| Crystal | Space group | System | Method | Surface energy [J/m²] |
|---|---|---|---|---|
| La2WN4 | Fddd | (001) facet, 13.1 Å film | HSE06 | 0.97 |
| Sc6Se5 | C2/m | (010) facet, 11.3 Å film | PET-OMat-S (machine-learned potential) | 0.73 |